First-principles data

| Formula | Space group | Case | lab value | Theory | Remark | Result |
|---|---|---|---|---|---|---|
| silicon dioxide | P2_12_12_1, no. 19 | Be_Si defect (site 2 of 2), Be doping level: 12.5% | undoped SiO2 (phase not stated): band gap 9.0 eV (300 K) | DFT-HSE06 | - | computed widest gap near the Fermi level 4.957 eV; computed gap between filled and empty levels 1.026 eV; net spin moment of the cell 2 μB; largest spin moment on one atom 0.426 μB |
| CaCuMg | P4/nmm, no. 129 | - | - | PBEsol+D3(BJ) | doubtful: it includes the strain energy of another functional's geometry | formation energy -0.04 eV per atom |